Computed values

At the PBEsol level, HfS2 [Fd-3m] shows a bulk modulus of 46 GPa. In experiments on HfS2 (P-3m1), the bulk modulus is 31.9 GPa.
At the PBEsol level, TiMoCN [No. 25] shows a bulk modulus of 305 GPa.
According to SevenNet-l3i5 (machine-learned potential), Ta3Nb2Rh [P4/mmm] has a bulk modulus of 210 GPa.
At the PBEsol level, Ta4GaC2As [P-6m2] shows a bulk modulus of 220 GPa.
According to PBEsol, SiGeO4 [C2221] has a bulk modulus of 16 GPa.
At the PBEsol level, PdRh2Pt [I-4m2] shows a bulk modulus of 271 GPa.
According to PET-OMat-S (machine-learned potential), Ag₃CuIn₂ intermetallic [No. 6] has a bulk modulus of 77 GPa.
According to PET-OMat-S (machine-learned potential), potassium lithium thallium iodide (K₂LiTlI₄) [No. 10] has a bulk modulus of 11 GPa.
At the PET-OMAD-S (machine-learned potential) level, Cu₂InBS₄ [No. 82] shows a bulk modulus of 92 GPa.
At the PET-OMAD-S (machine-learned potential) level, PtPd₃ intermetallic [No. 65] shows a bulk modulus of 224 GPa.
According to BEEF-vdW, NaAgTiF6 [P312] has a bulk modulus of 30 GPa.
At the PBEsol level, CaPtNiGa2 [I-4m2] shows a bulk modulus of 97 GPa.
At the PET-OMAD-S (machine-learned potential) level, RuCuAl₆ intermetallic [No. 225] shows a bulk modulus of 129 GPa.
At the PBEsol level, calcium lead tungsten oxide (CaPbWO₆) [No. 149] shows a bulk modulus of 91 GPa.
According to HISS, Li2Cu2TiS4 [I-42m] has a bulk modulus of 42 GPa.
According to HSE06+D3(BJ), TaMoSSe₃ [No. 156] has a bulk modulus of 66 GPa.
According to PET-OMat-S (machine-learned potential), CuSbTe [No. 31] has a bulk modulus of 63 GPa.
According to PET-OMAD-S (machine-learned potential), HgCd₄SSe₄ [No. 160] has a bulk modulus of 53 GPa.
At the optB88-vdW level, BiSbTe₂Br₂ [No. 6] shows a bulk modulus of 24 GPa.
According to PET-OMat-S (machine-learned potential), V5MoN6 [P-62m] has a bulk modulus of 353 GPa.
According to PBEsol, potassium sodium tin oxide (K₂Na₂SnO₄) [No. 12] has a bulk modulus of 50 GPa.
According to HSE06, Ru3Mo3Al2 [R32] has a bulk modulus of 254 GPa.
According to SevenNet-l3i5 (machine-learned potential), Pt₃Hg₂ intermetallic [No. 164] has a bulk modulus of 149 GPa.
At the PET-OMat-S (machine-learned potential) level, Zn5SeTe4 [I-4m2] shows a bulk modulus of 45 GPa.
At the PET-OMat-S (machine-learned potential) level, Rh₄NiRuAl₆ intermetallic [No. 139] shows a bulk modulus of 186 GPa.
According to r2SCAN, Ca₂SiGeO₆ [No. 26] has a bulk modulus of 70 GPa.
According to PET-OMAD-S (machine-learned potential), YAl [Pm-3m] has a bulk modulus of 61 GPa.
According to PET-OMAD-S (machine-learned potential), HfTiHg intermetallic [No. 129] has a bulk modulus of 108 GPa.
At the SevenNet-0 (machine-learned potential) level, sodium bismuth zirconium oxide (NaBiZr₂O₆) [No. 146] shows a bulk modulus of 98 GPa.
According to PBEsol, ordered Na₀.₅Li₀.₅O [No. 194] has a bulk modulus of 64 GPa.
According to PET-OMAD-S (machine-learned potential), Ga5PAs3Sb [Imm2] has a bulk modulus of 63 GPa.
At the PET-OMat-S (machine-learned potential) level, Ta2Nb2Co4SiGe3 [I-42m] shows a bulk modulus of 188 GPa.